DFT results

hybrid DFT (HSE06) run on ordered CsCd0.5Hg0.5Br3 [Fm-3m, cubic] (remark: doubtful: it includes the strain energy of another functional's geometry) finished: energy of mixing from CsCdBr3 and CsHgBr3 in the Pm-3m structure = 4.520 meV/atom